Calculated properties

Crystal & Case & Method & Remark & Result \\
\hline
non-crystalline In–Ga–Zn oxide with [In]:[Ga]:[Zn] = 1:1:2 & Ga atom (bonded to 4 O; 3.99 Å from the defect) at an O vacancy (charge 0; the missing O was bonded to 1 In and 2 Zn; nearest metals In at 1.8 Å, Zn at 1.8 Å, Zn at 2.2 Å, Zn at 2.8 Å and In at 3.4 Å) & HSE06 on r2SCAN geometries & such values missed their lab check; a learned potential made the glass; the sign means little, as η is near 1 & ⁷¹Ga quadrupolar coupling constant C_Q -14.3 MHz \\
non-crystalline In–Ga–Zn oxide with [In]:[Ga]:[Zn] = 1:3:6 & Ga atom (bonded to 4 O; to 5 O without the defect; 3.73 Å from the defect) at an O vacancy holding one H (charge +1; as H on metal; the missing O was bonded to 2 In, 1 Ga and 1 Zn; nearest metals In at 1.8 Å, Zn at 2.2 Å, Ga at 2.2 Å, In at 2.5 Å and Zn at 3.4 Å) & HSE06 on r2SCAN geometries & such values missed their lab check; a learned potential made the glass; includes a lasting rearrangement of the glass & ⁷¹Ga quadrupolar coupling constant C_Q 27.0 MHz \\
non-crystalline In–Ga–Zn oxide with [In]:[Ga]:[Zn] = 2:1:1 & Ga atom (bonded to 4 O at 1.83 to 1.92 Å), pristine structure from quench run 3 & HSE06 on r2SCAN geometries & such values missed their lab check; a learned potential made the glass & ⁷¹Ga quadrupolar coupling constant C_Q -18.7 MHz \\
amorphous-phase Ga$_{2}$O$_{3}$ & Ga atom (with a share of the trapped electrons; neighbours O at 1.88, 1.91 and 1.95 Å; nearest metal Ga at 2.44 Å; 3.81 Å from the defect) at interstitial H (charge -1; as a hydroxyl; nearest metals Ga at 2.4 Å, Ga at 2.5 Å, Ga at 2.5 Å, Ga at 2.6 Å and Ga at 2.7 Å) & DFT-r2SCAN & such values missed their lab check; a learned potential made the glass; metals trap two of the electrons, and in HSE06 such forms are almost never as stable as charge +1; includes a lasting rearrangement of the glass; the sign means little, as η is near 1 & ⁷¹Ga quadrupolar coupling constant C_Q 19.4 MHz; asymmetry parameter η of the electric field gradient tensor 0.95 \\
non-crystalline In–Ga–Zn oxide with [In]:[Ga]:[Zn] = 4:2:3 & Ga atom (bonded to 4 O and 1 H; to 4 O without the defect; 1.76 Å from the defect) at an O vacancy holding one H (charge -1; as H on metal; the missing O was bonded to 1 In, 1 Ga and 2 Zn; nearest metals Zn at 1.6 Å, In at 2.0 Å, In at 2.2 Å, Zn at 2.3 Å and Ga at 3.0 Å) & DFT-r2SCAN & such values missed their lab check; a learned potential made the glass; it may ionize in a larger cell; metals trap two of the electrons, and in HSE06 such forms are almost never as stable as charge +1 & ⁷¹Ga quadrupolar coupling constant C_Q 9.7 MHz; asymmetry parameter η of the electric field gradient tensor 0.44 \\
amorphous Ga-Zn mixed oxide with a molar Ga-to-Zn ratio of 2:1 & Ga atom (bonded to 4 O at 1.82 to 1.91 Å), pristine structure from quench run 2 & DFT-r2SCAN & such values missed their lab check; a learned potential made the glass & ⁷¹Ga quadrupolar coupling constant C_Q 22.3 MHz; asymmetry parameter η of the electric field gradient tensor 0.04 \\
non-crystalline In–Ga–Zn oxide with [In]:[Ga]:[Zn] = 1:2:1 & Ga atom (bonded to 4 O; 2.60 Å from the defect) at an O vacancy (charge +2; the missing O was bonded to 2 Ga and 1 Zn; nearest metals Zn at 2.2 Å, Ga at 2.3 Å, Ga at 2.6 Å, Zn at 3.3 Å and Zn at 3.5 Å) & HSE06 on r2SCAN geometries & such values missed their lab check; a learned potential made the glass & ⁷¹Ga quadrupolar coupling constant C_Q 31.5 MHz \\
amorphous InGaZnO4 of low density (4.75 g/cm³) & Ga atom (bonded to 4 O at 1.82 to 1.88 Å) (the 2nd highest in coupling of 3 such), defect-free, quenched sample 2 & LAK on r2SCAN geometries & such values missed their lab check; a learned potential made the glass & ⁷¹Ga quadrupolar coupling constant C_Q 12.5 MHz \\
non-crystalline In–Ga–Zn oxide with [In]:[Ga]:[Zn] = 2:3:1 & Ga atom (bonded to 4 O at 1.79 to 1.88 Å) (the higher in coupling of 2 such), pristine structure from quench run 2 & HSE06 on r2SCAN geometries & such values missed their lab check; a learned potential made the glass & ⁷¹Ga quadrupolar coupling constant C_Q -23.5 MHz \\
amorphous Ga-Zn mixed oxide with a molar Ga-to-Zn ratio of 1:1 & Ga atom (bonded to 5 O; 1.90 Å from the defect) at an O vacancy (charge +2; the missing O was bonded to 2 Ga and 1 Zn; nearest metals Ga at 1.9 Å, Ga at 2.0 Å, Zn at 2.2 Å, Zn at 3.1 Å and Ga at 3.2 Å) & LAK on r2SCAN geometries & such values missed their lab check; a learned potential made the glass & ⁷¹Ga quadrupolar coupling constant C_Q 5.4 MHz \\
non-crystalline In–Ga–Zn oxide with [In]:[Ga]:[Zn] = 10:1:1 & Ga atom (bonded to 4 O at 1.82 to 1.89 Å), pristine structure from quench run 2 & r2SCAN with semicore states & such values missed their lab check; a learned potential made the glass & ⁷¹Ga quadrupolar coupling constant C_Q 17.7 MHz \\
amorphous Ga-Zn mixed oxide with a molar Ga-to-Zn ratio of 5:1 & Ga atom (bonded to 4 O; 3.12 Å from the defect) at interstitial H (charge -1; as H on metal; nearest metals Ga at 1.5 Å, Ga at 1.8 Å, Ga at 3.0 Å, Ga at 3.1 Å and Ga at 3.2 Å) & DFT-r2SCAN & such values missed their lab check; a learned potential made the glass; usually not the lowest form at this charge & ⁷¹Ga quadrupolar coupling constant C_Q 31.0 MHz; asymmetry parameter η of the electric field gradient tensor 0.37 \\
amorphous In-Ga mixed oxide with a molar In-to-Ga ratio of 1:1 & Ga atom (bonded to 5 O at 1.83 to 2.12 Å), pristine structure from quench run 2 & HSE06 on r2SCAN geometries & such values missed their lab check; a learned potential made the glass & ⁷¹Ga quadrupolar coupling constant C_Q -25.3 MHz \\
amorphous In-Ga-Zn oxide (In:Ga:Zn = 5:1:3) & Ga atom (bonded to 5 O; 3.91 Å from the defect) at an O vacancy holding one H (charge +1; as H on metal; the missing O was bonded to 3 In and 1 Zn; nearest metals In at 1.9 Å, In at 2.5 Å, In at 2.5 Å, Zn at 2.6 Å and In at 3.3 Å) & HSE06 on r2SCAN geometries & such values missed their lab check; a learned potential made the glass; includes a lasting rearrangement of the glass & ⁷¹Ga quadrupolar coupling constant C_Q -15.9 MHz \\
non-crystalline In–Ga–Zn oxide with [In]:[Ga]:[Zn] = 1:4:1 & Ga atom (bonded to 4 O; 2.42 Å from the defect) (the higher in coupling of 2 such) at interstitial H (charge -1; as a hydroxyl; nearest metals Ga at 2.4 Å, Ga at 2.4 Å, Ga at 2.4 Å, Ga at 2.5 Å and Ga at 2.8 Å) & LAK on r2SCAN geometries & such values missed their lab check; a learned potential made the glass; it may ionize in a larger cell; metals trap two of the electrons, and in HSE06 such forms are almost never as stable as charge +1 & ⁷¹Ga quadrupolar coupling constant C_Q 6.2 MHz \\
amorphous Ga-Zn mixed oxide with a molar Ga-to-Zn ratio of 1:2 & Ga atom (bonded to 4 O; to 5 O without the defect; 2.09 Å from the defect) at an O vacancy (charge +2; the missing O was bonded to 1 Ga and 3 Zn; nearest metals Ga at 2.1 Å, Zn at 2.2 Å, Zn at 2.4 Å, Zn at 3.1 Å and Zn at 3.1 Å) & HSE06 on r2SCAN geometries & such values missed their lab check; a learned potential made the glass & ⁷¹Ga quadrupolar coupling constant C_Q 18.9 MHz \\